Calculated properties

Ti₂N₂O (Cmc2₁), (010) slab, 9.0 Å thick film by DFT-LDA => valence band maximum below the vacuum level 4.90 eV